Calculated properties

Q: What does PET-MAD-S 1.6 (machine-learned potential) give for Ti₅AuIn₄ (P4/mmm, no. 123)?
A: The lowest ω_opt(Γ) (< 0 if imaginary) is 40.75 cm^-1.

Q: What does HSE06 hybrid DFT give for a (001) film of Ni4ZnO5 (about 7 Å thick ({110} on the underlying cubic axes), with Fe for the outermost Ni)?
A: The net spin moment is 1.20 μB per atom.

Q: What does DFT (PBEsol) give for Mn substituting for Cd (next to 1 S and 3 Te) in MgCdSTe (R3m) (1 in 8)?
A: The cell spin magnetic moment is 5 Bohr magnetons and the highest spin moment of any atom is 4.044 Bohr magnetons.

Q: What does OFR2 give for Pd₂PtAgO₆ (Cmmm, no. 65)?
A: The near-Fermi-level density of states (DOS, window half-width ≈ 0.4 eV) is 0.377 states/eV per atom.